At the LDA level, an Ir dopant on a Zn site in zinc aluminate spinel (1 in 8) shows a total spin magnetic moment of the cell of 3 μB and a maximum atom-resolved spin moment of 1.976 μB.
According to r²SCAN, a Si dopant on an Al site in ZrIn$_2$Al (No. 139) (1 in 9) has a ΔE$_{sub}$ of 0.1 eV.
According to MACE-MPA-0 (machine-learned potential), the (100) YRhNiB$_2$C surface (No. 119) (3.6 Å film) has a surface energy of 1.8 J m-2.
At the LDA level, Co$_3$Ni$_8$ (No. 12) shows a net magnetization of 0.9 μB per atom.
According to r²SCAN, a Cd dopant on a Si site in zinc orthosilicate-II (1 in 4) has a cell length a of 7.038 Å, a length of lattice vector c of 6.789 Å, a ⟨d⟩ from the doped site to its 4 NNs of 2.125 Å and a lattice volume change on a per-atom basis of 5.671 %.
At the r²SCAN level, AuCu$_5$Sn$_6$ (No. 148) shows a mean atomic volume of 19 Å^3/atom.
According to PET-OMat-S (machine-learned potential), the (001) SrGa$_2$Al surface (No. 62) (11.4 Å film) has a surface energy of 0.6 J m-2.
At the LDA level, Co$_{11}$Pd$_3$ (No. 156) (remark: doubtful: it includes the strain energy of another functional's geometry) shows a formation energy from the elements of 0.1 eV/atom.
According to HSE, a Hf dopant on a Ca site (7-fold site) in calcium digermanide (No. 164) (1 in 12) has an average DOS within approximately ±0.4 eV of the Fermi level of 0.238 states/eV per atom.
At the optPBE-vdW level, a neutral vacant Ge site (site 7 of 9) in SnGe$_9$Si$_6$ (No. 160) (48-atom cell, from the pure elements) (remark: doubtful: it includes the strain energy of another functional's geometry) shows a formation energy E$_f$ of 1.8 eV.
At the HSE level, a neutral Ca-on-Sn antisite defect in CaZnSn (No. 216) (24-atom cell, from the pure elements) (remark: doubtful: it includes the strain energy of another functional's geometry) shows a formation energy E$_f$ of 3.0 eV.
According to LDA, a neutral Sn interstitial in TiVSn2S8 (C2/m) (24-atom cell, from the pure elements) (remark: doubtful: it includes the strain energy of another functional's geometry) has a formation energy E$_f$ of -1.2 eV.
At the HSE level, Mg$_4$SiGeO$_8$ (No. 156) shows a mass density of 3.603 g cm⁻³, an average nearest-neighbor distance of 1.800 Å, a cell length a of 5.977 Å, a length of lattice vector c of 4.856 Å, an average distance from Si to its 4 nearest neighbors of 1.644 Å and an average distance from Ge to its 4 nearest neighbors of 1.761 Å.
According to HSE, the (001) Mg$_5$Rh$_6$Cu surface (No. 71) (13.0 Å film) has an average DOS within approximately ±0.2 eV of the Fermi level of 0.583 states/eV per atom.
According to GGA-PBEsol, Y$_2$Ga$_2$Se (No. 166) has an elastic constant C$_{33}$ of 103.8 GPa, an elastic constant C$_{44}$ of 61.34 GPa, a ν$_{VRH}$ of 0.220, a speed of sound (longitudinal, polycrystalline) of 5.005 km s⁻¹, a transverse elastic wave velocity in the polycrystal of 2.999 km s⁻¹ and a Debye temperature from elastic constants of 355.6 K.
According to SCAN+rVV10, Ag$_2$Cu$_3$Al$_2$ (No. 156) (remark: doubtful: the k-mesh, or the interpolation on it, may be too coarse) has an average DOS within approximately ±0.4 eV of the Fermi level of 0.230 states/eV per atom.